Calculated properties

r2SCAN+D3(BJ) run on Sb2AsS2 (C2/m, monoclinic), atomically thin sheet, 3L finished: ionisation energy = 4.52 eV
rev-vdW-DF2 run on Sb2SeTe2 (P-1, triclinic), neutral selenium-on-tellurium antisite (Se_Te) (site 3 of 3), periodic cell with 30 atoms finished: calculated energy gap between occupied and unoccupied states = 0.153 eV
r2SCAN run on Zr3AlC2 MAX phase (P6_3/mmc, hexagonal), calcium-on-zirconium substitution (Ca_Zr) (6-fold site), on 1 of 18 sublattice sites finished: average DOS within approximately ±0.4 eV of the Fermi level = 0.292 states/eV per atom
LDA run on MoMnFeAl (P4mm, tetragonal), vanadium-on-manganese substitution, on 1 of 8 sublattice sites finished: average DOS within approximately ±0.4 eV of the Fermi level = 0.755 states/eV per atom
r2SCAN run on V7Rh (I4/mmm), Mo substituting for V (next to 1 Rh and 13 V), 1 in 28 finished: average DOS within approximately ±0.4 eV of the Fermi level = 0.921 states/eV per atom
r2SCAN+D3(BJ)+SOC run on Hf3Cu4Si4 (C2/m, monoclinic), arsenic-on-silicon substitution (As_Si) (3-fold site), on 1 of 12 sublattice sites finished: average DOS within approximately ±0.4 eV of the Fermi level = 0.374 states/eV per atom
PBEsol run on Cd7BiSe8 (Cm, monoclinic), short dopant–dopant distance (remark: doubtful: the cell, or its vacuum, may be too small for this result) finished: pair interaction energy (negative = attractive) = -0.516 eV
PBEsol run on CaGeP2O8 (C2/c, monoclinic), silicon-on-germanium substitution (Si_Ge), on 1 of 4 sublattice sites finished: calculated largest eigenvalue gap in the neighborhood of the Fermi level = 4.484 eV, calculated energy gap between occupied and unoccupied states = 4.484 eV
TM run on Mo3Al8 (C2/m, monoclinic), silver-on-aluminum substitution (Ag_Al) (site 4 of 4), on 1 of 24 sublattice sites finished: average DOS within approximately ±0.4 eV of the Fermi level = 0.326 states/eV per atom
LDA run on Zr3MoRh2 (P4/mmm, tetragonal), titanium-on-zirconium substitution (Ti_Zr) (14-fold site), on 1 of 12 sublattice sites finished: average DOS within approximately ±0.4 eV of the Fermi level = 0.713 states/eV per atom
WC run on Y3PdCu2 (P4/mmm, tetragonal), (1 0 1)-oriented surface, 9.8 Å thin film finished: average DOS within approximately ±0.2 eV of the Fermi level = 0.947 states/eV per atom
r2SCAN run on ordered HgS0.125Te0.875 (Fmm2, orthorhombic), neutral oxygen interstitial (O_i), periodic cell with 32 atoms finished: largest displacement of a host atom = 0.934 Å
SCAN run on TiW2 (Fd-3m, cubic), zirconium-on-titanium substitution (Zr_Ti), on 1 of 8 sublattice sites (remark: doubtful: it includes the strain energy of another functional's geometry) finished: ΔE_sub = -0.40 eV
HSE06 run on ZrS2 (P21/m), (100) surface, 19.2 Å film finished: surface energy γ = 0.18 J m-2
r2SCAN run on CoCuAl3 (R3m, rhombohedral) finished: magnetic moment = 0.34 μB/atom
HSE06 run on ScNi2Zn (P4/mmm), neutral Zn-on-Ni antisite, 32-atom cell, from the pure elements (remark: doubtful: it includes the strain energy of another functional's geometry) finished: defect formation energy = 0.76 eV
PBE0 run on SrLu2O4 (Cmcm, orthorhombic), indium-on-strontium substitution (In_Sr), on 1 of 4 sublattice sites finished: calculated largest eigenvalue gap in the neighborhood of the Fermi level = 2.038 eV, calculated energy gap between occupied and unoccupied states = 1.755 eV, total magnetization of the cell = 1 μB, largest on-site spin moment = 0.192 μB
rVV10 run on Hf3PtSe8 (C2/m, monoclinic), atomically thin sheet, 2L finished: cleavage energy Ecl = 0.41 J m-2
HSE06 run on PtB, (100) slab, thickness ≈ 8 Å, Co substituted for the outermost Pt finished: calculated band gap = 0.00 eV
optPBE-vdW run on Zr6NbMoC8 (C2/m, monoclinic) finished: average DOS within approximately ±0.4 eV of the Fermi level = 0.263 states/eV per atom
r2SCAN+SOC run on Cd4ZnS4Te (Cm, monoclinic), neutral vacancy on the cadmium sublattice (V_Cd) (site 2 of 4), 30-atom cell, chemical potentials of the pure elements (remark: doubtful: it includes the strain energy of another functional's geometry) finished: defect formation energy = 1.78 eV
PBEsol run on RbAlS2 (Ama2), neutral Al vacancy, 48-atom cell finished: total magnetization of the cell = 1 μB, largest on-site spin moment = 0.151 μB
r2SCAN+D3(BJ) run on Cs3Au2Br (P4/mmm, tetragonal), (1 1 0)-oriented surface, 8.9 Å thin film finished: calculated band gap = 2.41 eV
MS1 run on MgBe2Te3 (Cc), Au substituting for Be (site 1 of 2), 1 in 12 finished: total magnetization of the cell = 0.914 μB, largest on-site spin moment = 0.148 μB